Simulation summary

Compound  Space group  Case  Theory  Remark  Result
Ga2GeSiO7  Cm  (010) surface, 12.2 Å film  PBE+D3(BJ)  -  surface energy 1.5 J/m²
γ-SnF2  P41212  -  HSE06@PBE  -  computed band gap 4.1 eV
AlGaO<sub>3</sub>  R3c  -  DFT (PBEsol)  -  density 5.272 g/cm³; mean distance to the nearest neighbour 1.885 Å; lattice constant a 4.890 Å; lattice constant c 13.20 Å; mean distance from Ga to its 6 nearest neighbours 2.005 Å
Nb4CNS2  P-3m1  (11-20) surface, 6.6 Å film  DFT (PBE)  -  density of states within about 0.2 eV of the Fermi level 0.612 states/eV per atom
alpha-sodium aluminum dioxide(11-20) surface  -  7.2 Å slab  PBEsol+D3(BJ)  -  ionization potential 4.8 eV
Ni<sub>5</sub>Zr  F-43m  neutral antisite Zr on the Ni sublattice (16-fold site), 24-atom cell, Zr-rich growth conditions  DFT (PBE)  -  formation energy -1.6 eV
iron platinum  -  (110) surface slab, film thickness ~8 Å  WC  -  net magnetic moment 1.7 μB per atom
Fe<sub>4</sub>Ni(100) surface  C2/m  11.5 Å slab  revPBE  -  work function 3.6 eV
PbSSeSn(11-20) surface  R3m  12.8 Å slab  PET-OMAD-S (machine-learned potential)  -  surface energy 0.3 J/m²
HfO<sub>4</sub>Sn  Cm  -  DFT (PBEsol)  -  lattice constant a 13.02 Å; lattice constant b 3.971 Å; lattice constant c 6.941 Å
α-zirconium monosilicide  Pnma  Al substitutional on Si, doped with 12.5% aluminum and biaxially strained by -1.6% in the (001) plane  DFT (PBE)  -  density of states within about 0.4 eV of the Fermi level 0.319 states/eV per atom
ordered PtS<sub>0.5</sub>Se<sub>1.5</sub>  P2/m  freestanding sheet, 1L  DFT (PBEsol)  -  ionization potential 4.8 eV
thortveitite-type magnesium diarsenate(110) surface  -  10.3 Å slab  DFT (PBE)  -  electron affinity 4.5 eV
SiC  I4/mmm  N substituting for C, under +2% of biaxial strain in the (001) plane, 1 in 16  DFT (PBEsol)  doubtful  density of states within about 0.4 eV of the Fermi level 0.082 states/eV per atom
Ge<sub>2</sub>Si  P3m1  neutral Si vacancy defect (site 4 of 4), 48-site supercell  DFT (PBEsol)  doubtful  net spin moment of the cell 0.219 μB; largest spin moment on one atom 0.030 μB
ordered InSe<sub>0.5</sub>S<sub>0.5</sub>  Pmn2<sub>1</sub>  -  DFT (PBEsol)  -  volume 24 Å³ per atom